DFT results

crystal & space group & system & theory & remark & result \\
\hline
niobium trialuminide (NbAl3) & I4/mmm & diffusion of interstitial B, along the axis of minimum mobility, little anisotropy & RPBE + harmonic transition-state theory on rescaled r²SCAN geometries and vibrations & not checked against measurements & common logarithm of the diffusion constant in m² s⁻¹ at 100 °C -35.2; common logarithm of the diffusion constant in m² s⁻¹ at 400 °C -21.8; common logarithm of the diffusion constant in m² s⁻¹ at 800 °C -15.7; effective activation energy of diffusivity, −kB d(ln D)/d(1/T), at 400 °C 2.17 eV; common logarithm of the diffusion frequency factor D₀ in m²/s at 400 °C -5.6 \\
purple plague (AuAl2) & Fm-3m & Ta diffusion via vacancies, replacing aluminum, with an aluminum-site vacancy as its partner & RPBE on r²SCAN geometries & not checked against measurements; activation energies built on it missed their lab check & migration barrier in all three dimensions 1.53 eV; highest saddle-point energy for solute jumps, relative to the most stable solute–vacancy pair 1.53 eV \\
freestanding Hf0.5Zr0.5O2 membrane with (-101) faces and 8 cation layers, derived from the monoclinic P21/c polymorph & - & Hf and Zr on alternating planes, each surface covered with 1 NH3 per 35 Å² cell & HSE06 on r²SCAN+rVV10 geometries & not checked against measurements; sensitive to the arrangement of H; the k-mesh can miss a band edge & VBM depth below the mean vacuum level of the two faces 6.27 eV; average electron affinity (EA) of the top and bottom surfaces 1.03 eV; calculated E_gap (counting any surface states) 5.24 eV \\
hexagonal La2O3, clean (0001) surface & - & etch step *LaBr + *O + HBr(g) → *LaBr-Br + *O-H (HBr splitting its H-Br bond; once the site has reacted with 1 HBr), lateral cell size: 1.20 nm² & RPBE//r²SCAN+rVV10 & not checked against measurements; other bonds change too & energy change on forming the product from the separated reactants at the most favourable site identified -0.91 eV \\
Pb-doped In2O3 (Ia-3, 4.8×10²⁰ cm⁻³, 1.56% of In sites substituted) & - & periodic neutral impurity centers of point group 2, first coordination shell of 6 O, pristine r2SCAN lattice vectors, non-SOC calculation & LAK on r²SCAN geometries & not checked against measurements; another form is close in energy, and other methods may prefer it & unfolded spectral weight at the Fermi wave vector kF 56 %; contribution of lead orbitals to the band on the Fermi surface (FS) 19 %; wavefunction weight of the undoped band on the replaced atom at kF 0.9 % \\
WSi2 & I4/mmm & W on Si's site paired with one Si vacancy & GGA-PBEsol & the same calculation in r2SCAN missed its lab check on diffusion in compounds; a lower path may exist & c-axis migration barrier 3.16 eV \\
•Si≡Si3 defect near the HfO2/Si(001) interface & - & 0.6 Å into the Si from interface 1, the upper (001) face of Si against HfO2, total charge 0, reaction: Si• + NH3 → Si-NH2 + H & HISS + transition-state theory with a kT/h prefactor & one path at one site in one model; the bonds that change differ from those named; the released atom ends up bonded, not free; the products have a lower arrangement; not checked against measurements & log10 k_−1 (k_−1 in s⁻¹, reverse step, ZPE-corrected) at 125 °C 3.8; log10 k_−1 (k_−1 in s⁻¹, reverse step, ZPE-corrected) at 400 °C 7.8 \\
non-crystalline In-Zn oxide of metal composition In:Zn = 1:2 & - & H atom (of a hydroxyl; nearest O at 1.016 and 1.61 Å; its O has Zn at 1.88 Å (which has 4 O), In at 2.13 Å (5 O)) at interstitial H (charge +1; as a hydroxyl; nearest metals Zn at 2.3 Å, In at 2.7 Å, Zn at 2.8 Å, In at 2.9 Å and Zn at 3.0 Å) & HSE06 on r²SCAN geometries & such values missed their lab check, which had only other elements; a learned potential made the glass; includes a lasting rearrangement of the glass & nuclear quadrupole coupling constant C_Q of ²H 0.158 MHz; EFG asymmetry parameter η 0.08 \\